Simulation summary

trigonal AlBP$_{2}$ (P$\bar{3}$m1) by rVV10 => density of states within about 0.2 eV of the Fermi level 0.303 states/eV per atom
WNi2Al (Fm-3m), at 16 GPa by GGA-PBEsol => density of states within about 0.2 eV of the Fermi level 0.607 states/eV per atom
monoclinic CoNiSi$_{2}$ (P2$_{1}$), uniaxial ε_[001] = +2%, ε$_{⊥}$ = 0 by GGA-PBE => density of states within about 0.2 eV of the Fermi level 0.422 states/eV per atom, energy relative to the unstrained cell 3.798 meV/atom, uniaxial stress, positive in tension 5.535 GPa
Ir2PtRuSi4 (Pm) by DFT-LDA => density of states within about 0.2 eV of the Fermi level 0.258 states/eV per atom
trigonal Fe$_{2}$Rh$_{3}$In (P$\bar{3}$m1) by GGA-PBEsol => density of states within about 0.2 eV of the Fermi level 1.036 states/eV per atom, spin polarisation near the Fermi level -79.81 %, largest spin moment on one atom 3.146 μB
tetragonal PtCo$_{2}$Si$_{3}$ (P4/mmm) by GGA-PBEsol => density of states within about 0.2 eV of the Fermi level 0.748 states/eV per atom, spin polarisation near the Fermi level -41.32 %, largest spin moment on one atom 0.370 μB, Drude plasma energy (mean over directions) 4.943 eV, Drude plasma energy (in the basal plane) 5.042 eV, Drude plasma energy (along c) 4.739 eV
orthorhombic Cu$_{5}$NiSn$_{2}$ (Pmm2), uniaxial ε_[001] = +2.4%, ε$_{⊥}$ = 0 by DFT-LDA => density of states within about 0.2 eV of the Fermi level 0.339 states/eV per atom, uniaxial stress, positive in tension 3.579 GPa
cubic perovskite SrCoO3 (Pm-3m), +2% biaxial strain in the (111) plane by GGA-PBE => density of states within about 0.2 eV of the Fermi level 0.687 states/eV per atom, spin polarisation near the Fermi level -74.70 %, largest spin moment on one atom 1.845 μB; vs measured: SrCoO3 (cubic perovskite, Pm-3m): ordered moment = 2.5 μB (single crystal, for Co, high-pressure synthesis)